DFT results

Compound, Symmetry, System, Theory, Remark, Result, expt.
(112)-oriented Al4Ca surface, I4/mmm, -, GGA-PBE, -, work function φ 3.92 eV, -
layer of the 3C polytype of AlGaN2 with a thickness of 5 µm and a dopant density of 1·10¹⁷ cm⁻³, -, -, VASP (mBJ), -, "breakdown voltage (BV) 655 V; maximum electric field at breakdown 5.19 MV/cm; base-10 logarithm of the tunnel current density at breakdown -5.85 A/cm²; Eth,h 5.30 eV", -
rubidium lead tribromide, Cmcm, -, r2SCAN+rVV10, -, volume 35.4 Å³ per atom, -
Pd2ZrSn, Fm-3m, (110) surface, r²SCAN, -, surface energy per unit area 1.39 J m-2, -
BePt2B2, I4/mmm, -, GGA-PBE, -, magnetic moment per atom 0.00 Bohr magnetons per atom, -
KAlS2, I4/mcm, -, HSE, -, theoretical lowest direct bandgap 4.97 eV, -
Na5N3Cl4, C2/m, -, r²SCAN, -, stabilization energy due to electron self-trapping 1.80 eV; electron polaron level below the CBM 4.31 eV, -
indium antimonate, P21/c, -, optB86b-vdW, -, E_f -1.62 eV per atom, -
Ge(111) terminated with 2/3 H and 1/3 I, -, -, GGA-PBEsol, counted from the hydrogen-terminated face, surface stress change Δτ -0.00901 N/m, -
Mg-doped GaP (10^18 cm⁻³) grown at 600 °C with an anion share of 0.7, -, -, our DFT code (r2SCAN), -, log₁₀ of the valence-band hole concentration in cm⁻³ 17.91; acceptor ionization energy EA 0.0392 eV; supersaturation of the dopant 0.00773 eV, -
Dy2S3, Pnma, -, HSE, -, bulk modulus K at the HSE06 level 85 GPa; shear modulus calculated with the HSE06 hybrid functional 46 GPa; E (HSE06) 116 GPa, -
PaReO6, Fd-3m, -, r²SCAN, -, volume 15.0 Å³ per atom, -
SrBr2·2H2O, C2/c, -, r2SCAN+rVV10, -, E_f -1.56 eV per atom, "SrBr2(H2O)2 (phase not stated): formation enthalpy -1330 kJ/mol, or -1.53 eV/atom (single crystal)"
lanthanum dihydride, P3m1, -, r2SCAN+rVV10, -, E_f -0.72 eV per atom, "LaH2 (cubic, Fm-3m): formation enthalpy -201.3 kJ/mol (298 K)"
Na2Zn3PdCl12, P-31m, -, rev-vdW-DF2, -, E_f -1.20 eV per atom, -
BaPd2Si, Cmcm, (131) surface, r²SCAN, -, work function φ 3.16 eV, -